DFT results

Formula & Space group & System & Method & Remark & Binding energy Eb of one inserted Na atom [eV] & Voltage for inserting one sodium atom [V] \\
\hline
Ba2Ru7O18 & P-1 & interstitial Na & DFT (r2SCAN) & may include the filling of a band & 0.46 & 0.46 \\